Computed values

With PET-MAD (a learned potential), we obtain for Si hopping along Si¹⁺-Si³⁺-O at a Si(110)/SiO2 interface, model C (entry 55: Si-Si 2.40 Å, Si-O-Si 142°) at -4.0% strain a formation energy relative to the atom in crystalline Si of 3.76 eV and a migration barrier of 2.07 eV.

With a tunnelling model on r²SCAN (our DFT code, unrelaxed), we obtain for Sn for Si in plane 1 (site 1, with 3 Ti, 2 Ge and 1 Si as neighbours) at a contact of amorphous Ti0.62(Si,Ge)0.38 on Si0.5Ge0.5, sample 3 a log10 of the contact resistivity in Ω cm² of -8.93.

With r²SCAN (VASP, on a learned potential's structure), we obtain for S hopping along Si²⁺-O-Si⁴⁺ at a Si(001)/SiO2 interface, model B (across 21: Si-O-Si 150°) at -1.5% strain an energy change in the hop of 0.184 eV and a migration barrier of 0.776 eV.

With PET-MAD (a learned potential), we obtain for a Σ5(310) copper grain boundary with carbon occupying interstitial position 1 a segregation energy per defect of -0.598 eV, a boundary energy of 0.471 J/m² and an excess volume of 0.434 Å.

Calculations on a (11-21) GB in Ru with PET-MAD (a learned potential) yield a boundary energy of 0.68 J/m² and an excess volume of 0.0357 Å.

With kinetic Monte Carlo on r²SCAN (VASP, hop ceiling: 10), we obtain for the oxygen adlayer formed by exposing Rh(111) to 1000 langmuirs of O2 at 250 K an oxygen coverage of 0.49 ML.

Calculations on the Cu Σ3(111) GB with S substituting for Cu at the tight site in a 3× supercell with PET-MAD (a learned potential) yield a segregation energy per defect of 0.0942 eV, a boundary energy of 0.112 J/m² and an excess volume of 0.860 Å.

With PET-MAD (a learned potential), we obtain for the Cu Σ3(110) twist GB with one vacancy at the expanded site and one at the compressed site a segregation energy per defect of -0.685 eV, a boundary energy of 1.36 J/m² and an excess volume of 0.433 Å.

With r²SCAN (VASP, relaxed, force limit: 0.01, spin orbit: False), we obtain for a-Ti0.62Si0.38/Si (contact sample 1, dopant: In_Si, plane 3, site 4, NN: 4 Si) a segregation energy from the bulk of -0.804 eV, a shift of the electron barrier of 0.326 eV and a volume added by the dopant of 6.92 Å³.

Calculations on Ga-doped a-Ti0.50Si0.50/Si contact sample 6 (dopant on Si site 2, layer 1, coordination: 2 Ti + 3 Si) with PET-MAD (a learned potential, unrelaxed) yield a segregation energy from the bulk of -0.356 eV.

With ωB97M-V (PySCF, def2-TZVPD), we obtain for the insertion reaction of CHF with the H3Si–GeH3 σ bond an insertion barrier of 1.97 kJ/mol, a reaction energy of -318.35 kJ/mol and a singlet-triplet gap of the attacker of 68.05 kJ/mol.

With PET-MAD (a learned potential), we obtain for the +4%-strained Rh(1 ML)/Ru(0001) surface with adsorbed oxygen a O adsorption energy at 1/4 ML of -3.03 eV, a O adsorption energy from 1/4 to 1/2 ML of -2.52 eV, a O adsorption energy from 1/2 to 1 ML of -1.84 eV and a upright O vibration at 1/4 ML of 443 cm⁻¹.

Calculations on a (20-21) grain boundary in Ru with S in hole 1 with r²SCAN (our DFT code, relaxing) yield a segregation energy per defect of -1.12 eV, a boundary energy of 0.268 J/m², an excess volume of 0.519 Å and a specific resistance of 0.758 fΩ m².

With r²SCAN (VASP, relaxed), we obtain for the Sb-for-Ge substitution at plane 4, site 5 (3 Ge + 1 Si coordination) in wide sample 6 of the a-Ti0.50(Si,Ge)0.50-on-Si0.5Ge0.5 contact a segregation energy from the bulk of -0.663 eV, a shift of the electron barrier of -0.441 eV and a volume added by the dopant of 7.76 Å³.

With PET-MAD (a learned potential), we obtain for the Ru (10-11) GB with C_i at site 3 in a 2× cell a segregation energy per defect of -0.0957 eV, a boundary energy of 0.34 J/m² and an excess volume of 0.315 Å.

With PET-MAD (a learned potential), we obtain for a Σ27(115) grain boundary in Rh with Cl in hole 1 and O in hole 3 and Si for its tight atom, in a 7-fold cell a segregation energy per defect of -1.03 eV, a boundary energy of 0.881 J/m² and an excess volume of 0.543 Å.

With r²SCAN (VASP, relaxed), we obtain for a-Ti0.62Si0.38/Si (contact sample 2, dopant: Sb_Si, plane 3, site 2, NN: 4 Si) a segregation energy from the bulk of -0.541 eV, a shift of the electron barrier of -0.296 eV and a volume added by the dopant of 3.10 Å³.

Calculations on a Ru (10-11) grain boundary with O at interstitial sites 1 and 3 in a 2-fold supercell with PET-MAD (a learned potential) yield a segregation energy per defect of -0.272 eV, a boundary energy of 0.0684 J/m² and an excess volume of 0.602 Å.

With the mean of r²SCAN and BEEF-vdW, we obtain for atomic oxygen on a +2.6% strained Ir(111) surface a O adsorption energy at 1/4 ML of -1.81 eV, a change in work function at 1/4 ML of 0.10 eV, a upright O vibration at 1/4 ML of 435 cm⁻¹ and an energy of swapping the top two layers under oxygen of 0.00 eV/atom.

Calculations on the insertion of BF into H3C-GeH3 with CCSD(T) (PySCF, jul-cc-pV(D+d)Z) yield a reaction energy of -203.26 kJ/mol and a singlet-triplet gap of the attacker of 336.77 kJ/mol.

Calculations on the B_Si defect at film site 11 of Si/a-Ti0.50Si0.50 interface sample 7 (coordination environment: 7 Ti, 2 Si) with PET-MAD (a learned potential, unrelaxed) yield a segregation energy from the bulk of -0.674 eV.

With a tunnelling model on r²SCAN (our DFT code, unrelaxed), we obtain for S for Si in plane 5 (site 4, with 4 Si as neighbours) at a contact of amorphous Ti0.50Si0.50 on Si, sample 1 a log10 of the contact resistivity in Ω cm² of -9.50.

With the mean of r²SCAN and BEEF-vdW, we obtain for atomic oxygen on a -4% strained Fe(110) surface a O adsorption energy at 1/4 ML of -3.30 eV, a O adsorption energy from 1/4 to 1/2 ML of -1.85 eV, a O adsorption energy from 1/2 to 1 ML of -1.02 eV, a change in work function at 1/4 ML of 0.24 eV and an energy of swapping the top two layers under oxygen of 0.00 eV/atom.

Calculations on the Σ5(310) Cu GB co-doped with C (interstitial position 2) and S (compact substitutional position) with PET-MAD (a learned potential) yield a segregation energy per defect of -0.575 eV and an excess volume of 1.35 Å.